First-principles data

RPBE against the same mixture relaxed again predicts that Ca3Ir2 in R-3 (compare: mixture) has a RPBE energy relative to the mixture of competing phases of 157 meV/atom.